[PBE+D3(BJ)] WSSe [Cm], free-standing 2D crystal, 1L: mean nearest-neighbour (NN) spacing = 2.451 Å, separation of the outermost nuclei along the surface normal = 3.410 Å, a = 3.223 Å, b = 5.573 Å
[LDA] hexagonal cadmium sulfide, V_Cd⁰, 36-atom host supercell (remark: doubtful: the moment doesn't fit the electron count, so bands are partly filled on this k-mesh): total spin moment per cell = 0.500 μ_B, max. atomic spin moment ms = 0.120 μ_B
[r2SCAN] L10 NiFe [P4/mmm]: DOS within ~0.2 eV of EF = 0.601 states/eV per atom, mean Fermi velocity ⟨vF⟩ = 5.244 10⁵ m/s, degree of spin polarisation around EF = -55.00 %, max. atomic spin moment ms = 2.948 μ_B; vs experimental value: Fe0.5Ni0.5 (alloy, Fm-3m): ordered moment = 2.54 μB (single crystal, for Fe, 300 K, disordered, neutron scattering)
[rSCAN] dhcp Al [P63/mmc], (0001) surface, 4.6 Å film: work function = 4.2 eV; vs experimental value: Al (phase not stated): work function = 4.3 eV (typical value, very clean surface)
[r²SCAN+rVV10] Pb3SnTi2O9 [P1], V_Pb⁰ (3-fold site), 45-atom simulation cell, with respect to the elemental phases: defect formation energy = 4.8 eV
[PBEsol] MnP-type platinum monogermanide [Pnma]: DOS within ~0.4 eV of EF = 0.269 states/eV per atom
[PBEsol] zinc-blende manganese mononitride, O_N, 1/16 substitution: substitution energy E_sub = -0.8 eV
[optB88-vdW] FeBiSbTe4 [R3m]: net magnetization = 0.6 μB/atom
[r2SCAN] bismuth selenobromide [Pnma]: formation energy = -0.7 eV per atom
[WC] titanium monosilicide [Cmmm]: DOS within ~0.2 eV of EF = 0.599 states/eV per atom
[PET-OMat-S (machine-learned potential)] pyrite-type SiAs2 [Pa-3], neutral C interstitial, 24-atom cell, As-rich: defect formation energy = 2.4 eV
[PBEsol] BaPbTi2O6 [I4mm], Cu_Pb, 1/4 substitution: substitution energy E_sub = 2.3 eV
[PET-MAD-S 1.6 (machine-learned potential)] (001)-oriented Pd2GeSi surface [P21], 5.4-Å-thick slab: surface energy γ = 0.8 J/m2
[LDA] GeSi4C [Imm2], H_i⁰, 30-atom simulation cell, with respect to the elemental phases: defect formation energy = -0.1 eV
[LDA] CuPt-ordered GaAlAs2 [R3m], (11-20) surface, 4.0 Å film: computed lowest direct band-gap energy E_dir = 1.883 eV
[rigid-ion Morse (force field)] BaCaSn2O6 [Fm-3m]: B0 = 156 GPa
[PBEsol+SOC] orthorhombic molybdenum digermanide: DOS within ~0.4 eV of EF = 0.143 states/eV per atom
[PBE+D3(BJ)] NiAs-type SnCu [P63/mmc], (10-10) surface, 3.5 Å film: DOS within ~0.2 eV of EF = 0.504 states/eV per atom
[r2SCAN] (110)-oriented Fe2CoMn surface [P4/mmm], 7.8-Å-thick slab (remark: doubtful): work function = 4.8 eV
[PBEsol] (001)-oriented B20 manganese monosilicide surface, 4.5-Å-thick slab (remark: doubtful: it includes the strain energy of another functional's geometry): surface energy γ = 2.4 J/m2
[PW91] InAlAsBi [Pm], Bi_In⁰ (site 1 of 2), 32-atom simulation cell, with respect to the elemental phases (remark: doubtful: it includes the strain energy of another functional's geometry): defect formation energy = 0.9 eV
[LDA] HfNbSnS6 [P3m1], Ti_Hf, 1/4 substitution: DOS within ~0.4 eV of EF = 0.277 states/eV per atom
[PBE+rVV10L] Mn3Fe2RuAs3 [Amm2] (remark: doubtful: it includes the strain energy of another functional's geometry): formation energy = -0.2 eV per atom
[r²SCAN+D4] (11-20)-oriented In2PAs surface [R3m], 4.2-Å-thick slab: E_vac − E_CBM = 3.5 eV
[PBEsol] (100)-oriented LiMnAs surface [P4/nmm], 3.8-Å-thick slab (remark: not the ground state): net magnetization = 1.1 μB/atom
[PBE0@PBE] zinc-blende AlP [F-43m], (110) surface, 13.6 Å film: ionization energy = 6.5 eV
[PBE] (111)-oriented fluorite-type PtSn2 surface, 3.8-Å-thick slab: surface energy γ = 0.6 J/m2
[PBE] RhIrO4 [Cmmm]: lowest q = 0 optical phonon frequency ν_opt (minus sign if imaginary) = 157.7 cm^-1
[PBE] Ti2NbMoSi8 [C222]: formation energy = -0.5 eV per atom
[PET-MAD-S 1.6+D3(BJ) (machine-learned potential)] TeSe2 [P43212], Te_Se⁰, supercell of 24 atoms, under selenium-rich conditions: defect formation energy = -0.2 eV
[PET-OMat-S (machine-learned potential)] BaPtSb [P-6m2], neutral Pt vacancy, 24-atom cell, from the pure elements: defect formation energy = 0.9 eV
[PBEsol] nickel, slab model of the (110) surface, roughly 7 Å in thickness, outermost Ni sites occupied by Pt: mean nearest-neighbour (NN) spacing = 2.447 Å, separation of the outermost nuclei along the surface normal = 6.438 Å, nearest-neighbor distance between a substituted site and the rest of the film = 2.531 Å